Computed values

Ge on Ga's site with added H near the interface of Al2O3 on GaN(0001) (3.5 Å into the GaN from interface 1, the Ga face, (0001), of GaN against Al2O3) was studied in r2SCAN meta-GGA (remark: one site in one model; the passivant doesn't stay bonded at the defect; its depth differs with its charge; not checked against measurements), where its binding energy (positive if bound) relative to interstitial H 5.1 Å into the GaN (Fermi level at the VBM of GaN) equals 0.92 eV and its binding energy (positive if bound) relative to interstitial H 5.1 Å into the GaN (Fermi level at mid-gap of GaN) equals 0.92 eV.
Within HSE06-D3(BJ)//r2SCAN+rVV10, the etch step *TiF2 + *O + HF(g) + H2O(g) → *TiF2-F + *O-H + H2O(g) (HF splitting its H-F bond over TiF2 and O, with H2O as the proton's relay) on fluorinated rutile TiO2(110) surface with 5.2 terminal and 5.2 bridging F atoms per nm² (initial bond lengths of one Ti at the site: Ti–O 1.86, 1.90, 1.90, 2.02 Å and Ti–F 1.97, 1.97 Å, 1.15 nm² cell) (remark: not checked against measurements; an adsorbed atom ends beneath the surface; other bonds change too; sensitive to the slab's thickness; the surface is metastable, as it has a lower form) is found to have a reaction energy (from the separated reactants to the separated products, at the best site found) of -0.82 eV.
the reaction Co(tmeda)Cl2* → Co(CH3N(CH2)CH2CH2N(CH3)CH3)Cl2* + H* on Si-terminated CoSi2(111) precovered with 2.7 N(CH3)2 per nm² (1.49 nm² cell, tmeda: tetramethylethylenediamine) was studied in harmonic transition-state theory on rev-vdW-DF2 (remark: this method missed its lab check on clean surfaces' barriers; a bond is so stretched that an adsorbate may be little more than its pieces; includes a transfer of charge that depends on the cell, and is probably overstated; may be too fast, as any rise to the separated fragments isn't counted; further bonds break past the saddle), where its log10 of the forward rate constant in s⁻¹ (200 °C) equals -6.5, its log10 of the forward rate constant in s⁻¹ (300 °C) equals -3.1 and its log10 of the forward rate constant in s⁻¹ (400 °C) equals -0.8.
Within r2SCAN on HSE06 geometries, a pair made of a substitutional Cl impurity at the C site and a substitutional Al impurity at the Si site in 4H-silicon carbide (4H phase, S = 1/2 center at the C h site and Si k site, net charge -1 e, local symmetry close to C1) is found to have a net spin on all the Al atoms of 0.00 electrons, a net spin on all the C atoms of 0.29 electrons, a net spin on all the Cl atoms of 0.02 electrons and a net spin on all the Si atoms of 0.69 electrons.
Within transition-state theory on r2SCAN+rVV10, the reaction Zn-O + NH3 → Zn-NH2 + H-O of one molecule with one Zn-O bond in amorphous InGaZnO4 (at one 1.97 Å bond picked as typical, with the attacked Zn bonded to 5 O, and the leaving O to 1 Ga, 1 Zn and 1 In at angles of 99° and 126° to the bond) (remark: not checked against measurements; a learned potential made the glass; other bonds change too; the search is unsure in glasses with a metal; the attacked bond doesn't fully break; no tunnelling or back reaction) is found to have a log10 of the rate per bond in s⁻¹ (in equilibrium with the gas at 1 bar, 400 °C) of -11.1 and a log10 of the rate per bond in s⁻¹ (in equilibrium with the gas at 1 bar, 900 °C) of -4.5.
A pair made of H at an interstitial site and a substitutional Ag impurity at the Zn site in zinc oxide (charge +1, spin 1/2, about Cs symmetry, nucleus: Ag with 3 O at 2.02 to 2.17 Å and 1 H at 2.05 Å, part of the defect and with the most spin) was studied in DD-PBE0 on HSE06 geometries (remark: transition-metal guests' couplings missed their lab check; sensitive to the k-mesh; the orbital term is left out, and may be large), where its isotropic ¹⁰⁷Ag hyperfine coupling a equals 9.61 MHz and its axial ¹⁰⁷Ag hyperfine coupling b (A∥ = a + 2b) equals 25.1 MHz.
An In atom (bonded to 6 O at 2.09 to 2.25 Å) (the lower in coupling of 2 such) in In-Ga-O in the amorphous phase (In:Ga at. ratio 3:1) (sample 6, generated by quenching, no defect introduced) was studied in HSE06 on r2SCAN geometries (remark: such values missed their lab check, which had only other elements; a learned potential made the glass), where its quadrupole coupling C_Q of ¹¹⁵In equals -117 MHz.
Within HSE06 hybrid DFT, a pair made of a substitutional Y impurity at the Al site and a substitutional C impurity at the Al site in alpha-alumina [#167] (charge +2, spin 1/2, about C1 symmetry, nucleus: Al with 5 O at 1.80 to 1.95 Å, 1.85 Å from the atom with the most spin) is found to have a quadrupole coupling eQVzz/h of ²⁷Al of 6.13 MHz, a field-gradient asymmetry η of 0.49, a net spin on the atom (in its Voronoi cell) of -0.003 electrons, a net s spin on the atom (in its PAW sphere) of -0.002 electrons and a net p spin on the atom (in its PAW sphere) of -0.004 electrons.